Simulation summary

4H-carborundum, Re-on-Si substitution (Re_Si), 4H polytype, charge +2, spin 1/2, on the quasi-cubic site of Si, about C1 symmetry, nucleus: Si with 4 C at 1.86 to 1.92 Å, 3.15 Å from the atom with the most spin, mean of 2 alike by HSE06 → Voronoi spin population of the atom 0.014 electrons, PAW-sphere s spin population of the atom 0.003 electrons, net p-electron spin within the atom's projector augmented-wave sphere 0.007 electrons, d-orbital spin population in the atom's PAW sphere 0.001 electrons
monoclinic hafnium dioxide, Cu-Lu pair (Cu_i–Lu_Hf), charge +1, spin 1/2, about C1 symmetry, nucleus: Cu with 4 O at 1.90 to 1.92 Å and 2 Hf at 2.55 Å, part of the defect and with the most spin by DD-PBE0 on HSE06 geometries → Voronoi spin population of the atom 0.621 electrons